First-principles data

According to r2SCAN meta-GGA, CoPt4Pd3Si8 (space group Pm, #6) (+2.4% uniaxial strain along [100]) has a mean density of states in a window of roughly ±0.4 eV centred on EF of 0.245 states/eV per atom, an energy relative to the unstrained structure of 4.898 meV atom⁻¹ and a σ_uniaxial (tensile > 0) of 4.444 GPa.
According to GGA-PBEsol, Ba4As3 (space group I-43d, #220) has a mean density of states in a window of roughly ±0.4 eV centred on EF of 0.658 states/eV per atom.